Computed values

- reaction Al(CH3CH(CH2)CH3)3(g) + 1/3 [CuI]3(g) → Cu(s) + Al(CH3CH(CH2)CH3)2I(g) + CH3C(CH2)CH3(g) + 1/2 H2(g): r²SCAN+rVV10//rev-vdW-DF2 (remark: this method missed its lab check, putting depositions too far uphill) electronic reaction energy -0.35 eV, reaction free energy with each gas at 1 bar (200 °C) -1.30 eV, reaction free energy with each gas at 1 bar (300 °C) -1.47 eV, reaction free energy with each gas at 1 bar (400 °C) -1.64 eV